Simulation summary

anatase titanium(IV) oxide (I41/amd, No. 141), Co replacing Ti, charge -2, spin 3/2, about C2 symmetry, nucleus: Ti with 6 O at 1.83 to 2.00 Å, 3.76 Å from the atom with the most spin, mean of 2 alike by DFT-HSE06 (remark: hardly checked against measurements for such a metal) => ⁴⁷Ti hyperfine matrix eigenvalue with the smallest absolute value 0.04 MHz, ⁴⁷Ti hyperfine matrix eigenvalue with the second-largest absolute value -0.25 MHz, largest-magnitude principal value of the ⁴⁷Ti hyperfine tensor -0.56 MHz, core-polarization contribution to the ⁴⁷Ti isotropic hyperfine coupling 0.32 MHz